Calculated properties

crystal	method	C-H distance in the transition state (breaking bond) [Å]	magnitude of the transition state's imaginary frequency (rigid slab) [cm-1]	net Bader charge on the adsorbate in the transition state [e]	zero-point correction to the forward barrier [eV]
decomposition of surface-bound CHCCH(O)CHCCH to surface-bound CHCCHCH(O)CC and hydrogen adatom on Rh(100)	rev-vdW-DF2	1.60	837	-1.14	-0.14